SiHF2* → SiF2* + H* on the Si-terminated CoSi2(111) surface; harmonic transition-state theory on rev-vdW-DF2 (remark: this method missed its lab check on barriers); log₁₀ of the forward rate constant k_f (s⁻¹) at 200 °C: 9.2; log₁₀ of the forward rate constant k_f (s⁻¹) at 300 °C: 9.7; log₁₀ of the forward rate constant k_f (s⁻¹) at 400 °C: 10.1; log10 of the site-normalized backward rate constant in s⁻¹ at unit coverages, 300 °C: 8.4
baddeleyite (zirconium oxide), H interstitial defect (H_i), charge 0, spin 1/2, about C1 symmetry, nucleus: Zr with 7 O at 2.08 to 2.26 Å, 3.24 Å from the atom with the most spin; PBEsol on HSE06 geometries (remark: not checked against measurements; this charge is never the stable one); C_Q(⁹¹Zr): -14.5 MHz
GaF3 adsorbate on the clean (111) surface of copper, coverage 1.14 per nm², intact; r2SCAN+rVV10; net charge of the adsorbed species by Bader partitioning: -0.62 e; adsorption-induced work function change: 1.30 eV
Cu2O (dicopper oxide) (space group Pn-3m), P atom occupying a Cu lattice site (PCu); DFT (r2SCAN); d_min(P–O), q = +2: 1.58 angstrom; distance of the P atom from the lattice site, charge +2: 0.86 angstrom; d_min(P–O), q = +1: 1.61 angstrom; distance of the P atom from the lattice site, charge +1: 0.87 angstrom; d_min(P–O), q = -1: 1.58 angstrom; distance of the P atom from the lattice site, charge -1: 0.95 angstrom